Calculations on hexagonal Y₂ScAlO₆ (space group P-6m2) (+1% (0001) biaxial strain, out-of-plane dimension fixed) with r2SCAN meta-GGA (remark: without LO-TO splitting) yield an ω_max(Γ) of 841 cm-1.

Calculations on orthorhombic OsRh₃B₈ (space group Amm2) with SevenNet-l3i5 (machine-learned potential) (remark: without LO-TO splitting) yield an ω_max(Γ) of 830 cm-1.

Calculations on cubic Pt₃Au (space group Pm-3m) (constrained to the Ni₃Au lattice) with DFT (PBEsol) (remark: without LO-TO splitting) yield an ω_max(Γ) of 323 cm-1.

Calculations on tetragonal ordered Hf₀.₅Ti₀.₅N (space group P4/nmm) (constrained to the HfScN₂ lattice) with PET-MAD-S 1.6 (machine-learned potential) (remark: without LO-TO splitting) yield an ω_max(Γ) of 563 cm-1.